DFT results

rev-vdW-DF2 gives the neutral point defect V(Si) (site 2 of 6) in C1 Ge5 Si6 (Pm) (24-atom supercell, referenced to the pure elements) a formation energy E_f of 2.0 eV.